compound & space group & system & measured & theory & remark & surface energy [J/m2] \\
\hline
(110)-oriented zinc-blende ZnS surface & F$\bar{4}$3m & 7.6 Å film & - & PET-MAD-S 1.6 (machine-learned potential) & - & 0.54 \\
(11$\bar{2}$0)-oriented MgSiN$_{2}$ surface & P3m1 & 4.6 Å film & - & DFT-PBEsol & - & 1.38 \\
InGaSb2 & P3m1 & (11-20) surface, 8.9 Å film & - & PW91 & doubtful: it includes the strain energy of another functional's geometry & 0.31 \\
(100)-oriented ThCo$_{2}$Sn$_{2}$ surface & P4/nmm & 8.8 Å film & - & DFT-PBEsol & - & 1.15 \\
(11$\bar{2}$0)-oriented HfMoCN surface & P3m1 & 7.4 Å film & - & DFT-PBEsol & - & 2.90 \\
(11$\bar{2}$0)-oriented InNbSi$_{2}$ surface & R3m & 3.4 Å film & - & DFT-PBEsol & - & 1.06 \\
TiMo & Cmmm & (100) surface, 6.4 Å film & - & DFT-PBE & - & 2.50 \\
(11$\bar{2}$0)-oriented BaMg$_{2}$P$_{2}$ surface & P$\bar{3}$m1 & 8.8 Å film & - & PET-OMAD-S (machine-learned potential) & - & 0.78 \\
(110)-oriented NbP surface & I4$_{1}$md & 8.2 Å film & - & DFT (LDA) & - & 2.64 \\
(11$\bar{2}$0)-oriented hexagonal Li$_{3}$P surface & P6$_{3}$/mmc & 4.2 Å film & - & DFT-PBE & - & 0.58 \\
(100)-oriented ordered Cd$_{0.5}$Hg$_{0.5}$S surface & Pmn2$_{1}$ & 8.5 Å film & - & DFT-PBE & - & 0.21 \\
(001)-oriented fcc Co surface & - & 6.9 Å film & Co (Fm-3m): mean surface energy = 1.95 J/m² (solid-vapour, near melting point) & revPBE & doubtful: it includes the strain energy of another functional's geometry & 2.63 \\
NiAg2Cu2Al5 & Cm & (010) surface, 6.1 Å film & - & DFT-PBEsol & - & 1.43 \\
(100)-oriented MoReNi$_{4}$ surface & C2/m & 15.3 Å film & - & DFT-PBEsol & doubtful: it includes the strain energy of another functional's geometry & 3.24 \\
(100)-oriented CoPtNi surface & Imm2 & 4.0 Å film & - & SevenNet-l3i5 (machine-learned potential) & - & 2.31 \\
(110)-oriented MnCoPdNi surface & Pmm2 & 6.5 Å film & - & AM05 & - & 2.14 \\
(110)-oriented CoAgAl$_{2}$ surface & P4/mmm & 4.0 Å film & - & PET-OMat-S (machine-learned potential) & - & 1.40 \\
monoclinic HfO2 & P21/c & (001) surface, 5.2 Å film & - & PET-OMAD-S (machine-learned potential) & - & 1.39 \\
InBi & P4/nmm & (100) surface, 9.9 Å film & - & SevenNet-l3i5 (machine-learned potential) & - & 0.27 \\
(11$\bar{2}$0)-oriented KO$_{3}$Cl phase II surface & - & 11.4 Å film & - & DFT-PBE & doubtful: it includes the strain energy of another functional's geometry & 0.09 \\
(001)-oriented ZnBi surface & Pbca & 8.3 Å film & - & DFT (LDA) & - & 0.29 \\
(010)-oriented Zr$_{2}$TiNbN$_{4}$ surface & C2/m & 4.7 Å film & - & DFT-PBEsol & doubtful: it includes the strain energy of another functional's geometry & 2.98 \\
(11$\bar{2}$0)-oriented Ti$_{2}$PBr surface & P$\bar{6}$m2 & 5.1 Å film & - & DFT-PBE & - & 0.80 \\
(010)-oriented ordered Ge$_{0.5}$Si$_{0.5}$O$_{2}$ surface & Pc & 14.1 Å film & - & DFT-PBE & doubtful: it includes the strain energy of another functional's geometry & 1.36 \\
(11$\bar{2}$0)-oriented InAl$_{2}$As$_{3}$ surface & P3m1 & 6.2 Å film & - & DFT-PBE & doubtful: it includes the strain energy of another functional's geometry & 0.61 \\
(11$\bar{2}$0)-oriented TiNbAlC surface & P$\bar{3}$m1 & 7.7 Å film & - & DFT-PBE & doubtful: it includes the strain energy of another functional's geometry & 2.57 \\
(100)-oriented WGeSi surface & I4mm & 6.6 Å film & - & DFT (LDA) & doubtful: it includes the strain energy of another functional's geometry & 2.74 \\
(11$\bar{2}$0)-oriented HfWN$_{2}$ surface & P$\bar{6}$m2 & 4.4 Å film & - & PET-OMAD-S (machine-learned potential) & - & 2.44 \\
(100)-oriented ThRhSi$_{3}$ surface & I4mm & 4.2 Å film & - & r2SCAN+SOC & doubtful: it includes the strain energy of another functional's geometry & 1.36 \\
(001)-oriented C11b Hf$_{2}$Cu surface & - & 16.8 Å film & - & SevenNet-l3i5 (machine-learned potential) & - & 1.65 \\
InGa2Al2As5 & Imm2 & (010) surface, 4.0 Å film & - & DFT (LDA) & - & 0.67 \\
HfMoN2 & P-6m2 & (11-20) surface, 5.9 Å film & - & PET-OMAD-S (machine-learned potential) & - & 2.27 \\